| Compound | Space group | Functional | Calculated minimum direct energy gap [eV] |
|---|---|---|---|
| Mn₂N₃P | Cmc2₁ | HSE06 | 3.84 |
| CdI2-type Cl₂V | P3̄m1 | HSE06 | 4.34 |
| RbBiTi2O6 | I4mm | HSE06 | 4.19 |
| Mg6SiSb2Te | P1 | PBE | 1.01 |